DFT results

We ran rev-vdW-DF2 on the band of the symmetric Mo-Cl stretch of Cl bonded to Mo (mixed with the skeletal bend at Mo bonded to two Cl, N and two O; one mode per cell) at the reacting site after the step O-MoOCl3* + NH3 → O-MoOCl2(NH2)* + HCl (earlier: MoOCl4 binds at O-H and loses Cl as HCl) on α-cristobalite SiO2(101) with 4.9 single silanols per nm² (1.6 nm² cell) (remark: such values missed their lab check in r2SCAN+rVV10; the product may have lower forms; less sure, as it couples to atoms that were held) and found that its harmonic normal-mode frequency is 336 cm^-1.